DFT results

When IrRu₃ (P6₃/mmc, No. 194) is calculated with MS0, the density of states within about 0.2 eV of the Fermi level is 0.811 states/eV per atom.

When YPd₆Si (P4/mmm, No. 123) is calculated with r²SCAN, the density of states within about 0.2 eV of the Fermi level is 0.347 states/eV per atom.

We ran r²SCAN on TiSn (I4/mmm, No. 139) and found that its density of states within about 0.2 eV of the Fermi level is 0.897 states/eV per atom, its mean Fermi velocity is 3.385 10⁵ m/s, its Drude plasma energy (mean over directions) is 4.307 eV, its Drude plasma energy (in the basal plane) is 5.022 eV, its Drude plasma energy (along c) is 2.282 eV and its resistivity times mean free path, ρλ (mean over directions) is 12.76 10⁻¹⁶ Ω m².

We ran r²SCAN+rVV10 on hexagonal magnesium diboride and found that its density of states within about 0.2 eV of the Fermi level is 0.218 states/eV per atom and its mean Fermi velocity is 8.746 10⁵ m/s.